## Ba2AgTl3 in Cm
r²SCAN results
g(E_F): 0.60 per eV per atom

## SnIrLa4 in P21/m, No. 11
r²SCAN results
g(E_F): 0.72 per eV per atom

## Zn3YSi in I4mm, No. 107
r²SCAN results
g(E_F): 0.18 per eV per atom

## NpAgNa2Se4 in P2/m, No. 10
r²SCAN results
g(E_F): 0.35 per eV per atom

## K4Pa3USe8 in R-3m
r2SCAN+rVV10 results
g(E_F): 0.37 per eV per atom

## CeZn2Ga2 in I4/mmm
r²SCAN results
g(E_F): 0.42 per eV per atom

## AlMo4V5 in P4/mmm, No. 123
r²SCAN results
g(E_F): 0.54 per eV per atom

## ZnPt2Ta in P4/mmm, No. 123
r²SCAN results
g(E_F): 0.32 per eV per atom

## Al3Zn4AuBa2 in P-4m2, No. 115
r²SCAN results
g(E_F): 0.42 per eV per atom

## AlHo2Si2 in Immm, No. 71
r²SCAN results
g(E_F): 0.44 per eV per atom

## ordered YHf0.5Zr0.5As2 in P2/m, No. 10
r²SCAN results
g(E_F): 0.41 per eV per atom

## AlZnAg2Se4 in I-4, No. 82
r2SCAN+rVV10 results
g(E_F): 0.76 per eV per atom